Calculated properties

monoclinic Ge3N8Si3 in Cc, (001) plane strained biaxially by +2.4%
functional: DFT (PBE)
maximum first-shell N–neighbour separation r_max: 1.906 angstrom
ε⊥ (normal to the (001) plane): -1.289 %

Li2CrO2 in P-3m1
functional: revTPSS
density of states within about 0.2 eV of the Fermi energy: 0.271 states/eV per atom
electron spin polarization in an energy window around EF: -50.29 %
maximum site-projected spin moment: 1.940 Bohr magnetons

monoclinic CoNiO4Zn2 in C2/m
functional: PBE+U
cell length a: 19.95 angstrom
b lattice parameter: 3.038 angstrom
c: 5.254 angstrom
conventional unit cell angle β: 95.10 deg

orthorhombic O4VW in Pmn21, (010) plane strained biaxially by -1.5%
functional: DFT (PBE)
cell length a: 2.796 angstrom
b lattice parameter: 9.695 angstrom
c: 4.721 angstrom
density: 7.754 g/cm³
mean nearest-neighbor separation: 1.934 angstrom
shortest V–neighbor distance in the first coordination shell: 1.899 angstrom

AuBr, sheet, -1% biaxial strain in its plane
functional: DFT (r2SCAN)
computed bandgap energy: 2.36 eV

trigonal Au2Mn3PtSb3 in P3m1, using the Mn3PtNi2Sb3 cell parameters
functional: DFT-LDA
net magnetic moment μ: 1.41 μB per atom

trigonal Co6Ge3Si3Ti in P3m1, (0001) plane strained biaxially by -3%
functional: CHGNet 0.3.0 (machine-learned potential)
strain-induced change in total energy: 15.74 meV/atom
⟨σ∥⟩ (tension positive): -6.962 GPa

FeCo3 in P4/mmm
functional: DFT (r2SCAN)
density of states within about 0.2 eV of the Fermi energy: 0.677 states/eV per atom
average electron speed at the Fermi level: 4.310 10⁵ m/s
electron spin polarization in an energy window around EF: -65.08 %
maximum site-projected spin moment: 2.815 Bohr magnetons